First-principles data

When a complex of a Ga monovacancy and Ga-site Sc in GaN (gallium nitride) (net magnetization 3 μB (q = 0), 2 μB (q = -1)) is calculated with HSE06 (remark: the spin is unsure; from an extrapolated curve; such barriers missed their lab check, and real ones can be far lower), the classical barrier to hole trapping by the defect in charge state -1, from configuration-coordinate curves is 0.68 eV. We ran HSE06 on interstitial H in sapphire (alumina) (net magnetization 0 μB (q = +1), 1 μB (q = 0)) (remark: one charge is never the lowest (negative U); one vibration describes it poorly; from an extrapolated curve; such barriers missed their lab check, and real ones can be far lower) and found that its E$_{b}$,n (classical, CC diagram, q = +1 before capture) is 0.53 eV and its Marcus barrier for electron capture in charge state +1 is 0.29 eV. We ran HISS on N-site Ge in AlN (aluminum nitride) (net magnetization 2 μB (q = +1), 1 μB (q = 0)) (remark: the carrier changes its orbital on the way; from an extrapolated curve; such barriers missed their lab check, and real ones can be far lower) and found that its classical barrier to hole trapping by the defect in charge state 0, from configuration-coordinate curves is 1.35 eV. We ran r2SCAN on La on Hf's site next to interstitial H in monoclinic HfO2 [P21/c] (net spin 1 μB at charge +1 and 0 μB at charge 0, in a metastable form at charge 0) (remark: one charge would lose its carrier to a band; the host also self-traps holes; from an extrapolated curve; such barriers missed their lab check, and real ones can be far lower) and found that its classical barrier to hole trapping by the defect in charge state 0, from configuration-coordinate curves is 0.26 eV and its non-radiative hole-capture barrier by Marcus theory, starting from charge state 0 is 0.28 eV. We ran HISS on N-site As in beta-silicon nitride (3-fold Si-coordinated N site, mean distance 1.74 Å, total magnetic moment 1 μB for q = +1 and 0 μB for q = 0, metastable configuration for q = +1) (remark: one charge is never the lowest (negative U); such barriers missed their lab check, and real ones can be far lower) and found that its classical barrier to hole trapping by the defect in charge state 0, from configuration-coordinate curves is 0.03 eV and its non-radiative hole-capture barrier by Marcus theory, starting from charge state 0 is 0.00 eV. We ran HSE06 on O-site Se in InGaZnO$_{4}$ (IGZO) [P2/m] (cation-ordered structure, O site coordinated by 1 Ga + 3 In, average distance 2.15 Å, total magnetic moment 0 μB for q = +6 and 1 μB for q = +5, metastable configuration for q = +6) (remark: it has rearranged away from the named sites; the same atoms are lower as another defect; a lower electronic state was found; one charge is never the lowest (negative U); an unsure charge correction; one vibration describes it poorly; such barriers missed their lab check, and real ones can be far lower) and found that its classical barrier to hole trapping by the defect in charge state +5, from configuration-coordinate curves is 0.49 eV. We ran HISS on an O interstitial in bixbyite indium oxide [Ia$\bar{3}$] (net magnetization 1 μB (q = -1), 0 μB (q = -2)) (remark: one charge is never the lowest (negative U); the host also self-traps holes; from an extrapolated curve; such barriers missed their lab check, and real ones can be far lower) and found that its classical barrier to hole trapping by the defect in charge state -2, from configuration-coordinate curves is 0.37 eV. When Si-site Re in zinc-blende SiGe (ordered compound, not a random alloy, M$_{tot}$(q = 0) = 1 μB, M$_{tot}$(q = -1) = 0 μB) is calculated with r2SCAN (remark: such barriers missed their lab check, and real ones can be far lower), the E$_{b}$,n (classical, CC diagram, q = 0 before capture) is 1.32 eV, the Marcus barrier for electron capture in charge state 0 is 1.49 eV and the non-radiative hole-capture barrier by Marcus theory, starting from charge state -1 is 0.24 eV. When a substitutional Co dopant in Ge (germanium) (net magnetization 2 μB (q = -1), 3 μB (q = -2)) is calculated with HSE06 (remark: this level is far from its measurements; such barriers missed their lab check, and real ones can be far lower), the E$_{b}$,n (classical, CC diagram, q = -1 before capture) is 0.71 eV, the Marcus barrier for electron capture in charge state -1 is 1.47 eV and the non-radiative hole-capture barrier by Marcus theory, starting from charge state -2 is 0.49 eV. We ran HSE06 on a Si monovacancy in zircon-type hafnium silicate (overall spin moment 1 μB when the defect charge is -1, 2 μB when it is -2, metastable arrangement when it is -2) (remark: one charge is never the lowest (negative U); a lower electronic state was found; such barriers missed their lab check, and real ones can be far lower) and found that its E$_{b}$,n (classical, CC diagram, q = -1 before capture) is 0.00 eV and its Marcus barrier for electron capture in charge state -1 is 0.00 eV. When interstitial N in quartz (silica) [P3$_{2}$21] (net magnetization 1 μB (q = 0), 0 μB (q = -1)) is calculated with HISS (remark: such barriers missed their lab check, and real ones can be far lower), the E$_{b}$,n (classical, CC diagram, q = 0 before capture) is 0.49 eV, the Marcus barrier for electron capture in charge state 0 is 0.10 eV and the non-radiative hole-capture barrier by Marcus theory, starting from charge state -1 is 1.11 eV. We ran HSE06 on interstitial Si in 4H-SiC [P63mc] (net spin 1 μB at charge -1 and 0 μB at charge -2) (remark: one charge is never the lowest (negative U); the carrier changes its orbital on the way; such barriers missed their lab check, and real ones can be far lower) and found that its E$_{b}$,n (classical, CC diagram, q = -1 before capture) is 0.03 eV and its Marcus barrier for electron capture in charge state -1 is 0.02 eV. We ran HSE06 on interstitial N in monoclinic gallium oxide (overall spin moment 1 μB when the defect charge is 0, 0 μB when it is -1, metastable arrangement when it is -1) (remark: such barriers missed their lab check, and real ones can be far lower) and found that its E$_{b}$,n (classical, CC diagram, q = 0 before capture) is 0.18 eV and its Marcus barrier for electron capture in charge state 0 is 0.16 eV. When In-site Ir in InP (indium phosphide) (net magnetization 2 μB (q = 0), 3 μB (q = -1)) is calculated with HSE06 (remark: the spin is unsure; such barriers missed their lab check, and real ones can be far lower), the E$_{b}$,n (classical, CC diagram, q = 0 before capture) is 0.03 eV, the Marcus barrier for electron capture in charge state 0 is 0.03 eV and the non-radiative hole-capture barrier by Marcus theory, starting from charge state -1 is 1.05 eV. We ran r2SCAN on interstitial Ca in Si (silicon) (net magnetization 0 μB (q = +2), 1 μB (q = +1)) (remark: the carrier changes its orbital on the way; depends on the cell's size; from an extrapolated curve; such barriers missed their lab check, and real ones can be far lower) and found that its classical barrier to hole trapping by the defect in charge state +1, from configuration-coordinate curves is 1.61 eV. When Zr-site Cr in monoclinic zirconia [P2$_{1}$/c] (net magnetization 0 μB (q = +2), 1 μB (q = +1)) is calculated with HSE06 (remark: the same atoms are lower as another defect; the spin is unsure; a lower electronic state was found; the host also self-traps holes; such barriers missed their lab check, and real ones can be far lower), the classical barrier to hole trapping by the defect in charge state +1, from configuration-coordinate curves is 0.13 eV and the non-radiative hole-capture barrier by Marcus theory, starting from charge state +1 is 0.11 eV. When La-site Zr in A-type lanthanum oxide (overall spin moment 0 μB when the defect charge is +1, 1 μB when it is 0, metastable arrangement when it is +1) is calculated with DD-r2SCAN (remark: from an extrapolated curve; such barriers missed their lab check, and real ones can be far lower), the E$_{b}$,n (classical, CC diagram, q = +1 before capture) is 0.02 eV and the Marcus barrier for electron capture in charge state +1 is 0.03 eV. When Zn on Si's site in Si2N2O [Cmc21] (net spin 1 μB at charge -1 and 0 μB at charge -2) is calculated with HISS (remark: from an extrapolated curve; such barriers missed their lab check, and real ones can be far lower), the classical barrier to hole trapping by the defect in charge state -2, from configuration-coordinate curves is 0.58 eV. We ran HSE06 on an In monovacancy in CuAu-type InGaAs$_{2}$ (net magnetization 1 μB (q = 0), 2 μB (q = -1)) (remark: a lower electronic state was found; such barriers missed their lab check, and real ones can be far lower) and found that its E$_{b}$,n (classical, CC diagram, q = 0 before capture) is 0.03 eV and its classical barrier to hole trapping by the defect in charge state -1, from configuration-coordinate curves is 0.02 eV. We ran HSE06 on Ti-site Ag in rutile titanium dioxide [P4$_{2}$/mnm] (net magnetization 0 μB (q = +1), 1 μB (q = 0)) (remark: the same atoms are lower as another defect; depends on the cell's size; from an extrapolated curve; such barriers missed their lab check, and real ones can be far lower) and found that its E$_{b}$,n (classical, CC diagram, q = +1 before capture) is 0.90 eV. When a substitutional Ru dopant in cubic diamond (carbon) (net magnetization 1 μB (q = +1), 0 μB (q = 0)) is calculated with HSE06 (remark: such barriers missed their lab check, and real ones can be far lower), the classical barrier to hole trapping by the defect in charge state 0, from configuration-coordinate curves is 0.01 eV and the non-radiative hole-capture barrier by Marcus theory, starting from charge state 0 is 0.01 eV. When Hf-site Mg in HfZrO$_{4}$ (HZO) [Pc] (overall spin moment 1 μB when the defect charge is +1, 0 μB when it is 0, metastable arrangement when it is 0) is calculated with HSE06 (remark: the same atoms are lower as another defect; such barriers missed their lab check, and real ones can be far lower), the E$_{b}$,n (classical, CC diagram, q = +1 before capture) is 1.94 eV.